r2SCAN+U+rVV10 predicts that MgCuSe4O10 [P-1, #2] has a magnetic moment of 0.0 μB/atom.
r2SCAN meta-GGA gives LaIr [I41md] a magnetic moment of 0.0 μB/atom.
HSE06 hybrid DFT predicts that FeMg2O3 [P-3m1, #164] (remark: the magnetic order is undecided) has a magnetic moment of 0.7 μB/atom.
HSE06 hybrid DFT predicts that WY2N4 [Pnma, #62] has a magnetic moment of 0.0 μB/atom.
r2SCAN meta-GGA predicts that FeMnSi2N4 [Pc, #7] has a magnetic moment of 0.1 μB/atom.
r2SCAN+rVV10 gives YBaSbS [P4/nmm, #129] a magnetic moment of 0.0 μB/atom.
r2SCAN+rVV10 predicts that NaTl8YTe6 [I4/m] has a magnetic moment of 0.0 μB/atom.
r2SCAN+rVV10 gives Be3ZnPo4 [P3m1] a magnetic moment of 0.0 μB/atom.
r2SCAN meta-GGA predicts that AuW2Ti [P4_2/mmc, #131] has a magnetic moment of 0.0 μB/atom.
r2SCAN meta-GGA gives CdCo8MgB8 [P2_1/m, #11] a magnetic moment of 0.0 μB/atom.
HSE06 hybrid DFT predicts that AlCu2BSe4 [I-4, #82] has a magnetic moment of 0.0 μB/atom.
r2SCAN meta-GGA predicts that orthorhombic Pt3Si has a magnetic moment of 0.0 μB/atom.
r2SCAN+U predicts that TiPtCl6 [I4_122, #98] has a magnetic moment of 0.0 μB/atom.
r2SCAN+U gives σ-dinickel diphosphate a magnetic moment of 0.0 μB/atom.
r2SCAN meta-GGA gives GaSi3C3N [Pmm2, #25] a magnetic moment of 0.0 μB/atom.
r2SCAN meta-GGA predicts that Al2GeO5 [Pnma, #62] has a magnetic moment of 0.0 μB/atom.
r2SCAN+U gives Ir4Cu4Ba7LiO24 [P1, #1] a magnetic moment of 0.0 μB/atom.
r2SCAN meta-GGA predicts that Nb3GaO9 [Pc, #7] has a magnetic moment of 0.0 μB/atom.
r2SCAN+rVV10 predicts that W2RuSe4 [P-1, #2] has a magnetic moment of 0.0 μB/atom.
r2SCAN meta-GGA gives TiThLaTlO6 [P4/nmm, #129] a magnetic moment of 0.0 μB/atom.
r2SCAN+rVV10 predicts that Ga2PtK [P-3m1, #164] has a magnetic moment of 0.0 μB/atom.
HSE06+D3 gives In2SrSe4 [R-3m, #166] a magnetic moment of 0.0 μB/atom.
r2SCAN meta-GGA gives Ag3Mg3La2CaAs6 [P31m, #157] a magnetic moment of 0.0 μB/atom.
r2SCAN+U+rVV10 gives TlFeCO6Se [R3, #146] a magnetic moment of 0.0 μB/atom.